Calculated properties

formula  space group  system  functional  remark  result
FeRh<sub>2</sub>Ga  P4/mmm, tetragonal  -  WC  doubtful: it includes the strain energy of another functional's geometry  enthalpy of formation -0.38 eV/atom
Li<sub>2</sub>CuTaS<sub>4</sub>  Pc, monoclinic  -  r²SCAN  doubtful  hole effective mass (harmonic mean over directions) 2.029 m₀
V3Co  Pm-3n  -2% biaxial strain in the (110) plane  MEAM (force field)  -  energy relative to the unstrained structure 8.856 meV per atom; half-trace of the in-plane stress tensor (compression negative) -5.532 GPa
PdAu<sub>2</sub>Al<sub>4</sub>  R-3m, rhombohedral  -  r²SCAN  -  mean atomic volume 17.9 Å^3/atom